DFT results

## CdBH5 (C2/c)
GLLB-SC results
hole effective mass (harmonic mean over directions): 1.190 m₀

## Ag2AsOF5 (Imm2), biaxial ε∥ = +1%, (001) plane
PBEsol results
atomic volume: 17.3 Å³/atom

## Al2PAs (R3m), (10-10)-plane biaxial strain: -2.4%, cell clamped out of plane
mBEEF results
calculated electronic band gap: 1.74 eV

## Ti3ZrHf2Ge2Si (Amm2), lattice fixed to that of ZrNb2Ti3Ge2Si
vdW-DF-cx results
average DOS within approximately ±0.2 eV of the Fermi level: 0.555 states/eV per atom

## cadmium niobium oxide CdNbO3 (R-3)
WC results
remark: doubtful: it includes the strain energy of another functional's geometry
ΔEf: -2.00 eV per atom

## zinc hafnium oxide ZnHfO3 (R-3c)
PBEsol results
calculated electronic band gap: 3.46 eV

## sodium thallium scandium chloride Na2TlScCl6 (P4/mmm)
PET-OMAD-S (machine-learned potential) results
ΔEf: -1.51 eV per atom

## CrRu2ZnN (P4/mmm)
GAM results
C13: 80.93 GPa
C33: 326.4 GPa
C44: 99.52 GPa
largest single-site spin moment (m_max): 2.828 μB
Poisson's ratio νH in the Hill approximation: 0.230
speed of sound (longitudinal, polycrystalline): 6.182 km/s

## Ge3SSe2Te3 (P3m1)
LDA results
remark: doubtful: it includes the strain energy of another functional's geometry
ΔEf: -0.04 eV per atom

## In4B3P3As4 (R3m), under 4.5 GPa
r2SCAN results
average DOS within approximately ±0.4 eV of the Fermi level: 0.079 states/eV per atom

## hafnium germanide Hf5Ge3 (P63/mcm), biaxial ε∥ = -1.5%, (0001) plane
r2SCAN results
atomic volume: 18.4 Å³/atom

## C2Cl4N3P (Cmcm), under 2 GPa
r2SCAN+rVV10 results
calculated electronic band gap: 3.76 eV

## Pd5Ag (C2/m), +2% biaxial strain in the (001) plane, other dimensions held
r2SCAN results
nearest-neighbor distance averaged over all atoms: 2.792 Å
d_min(Pd–first shell): 2.792 Å
maximum first-shell bond length around palladium: 2.886 Å

## Pd7Al (I4/mmm), on the lattice of Ag7Al
vdW-DF results
average DOS within approximately ±0.2 eV of the Fermi level: 1.267 states/eV per atom

## MoSrPO2 (P4/mmm), under 8 GPa
PBEsol results
atomic volume: 14.6 Å³/atom

## RbMnS2 (I-4m2), on the lattice of RbMnSe2
PBEsol results
μ_orb of the most magnetic element: -0.001 μB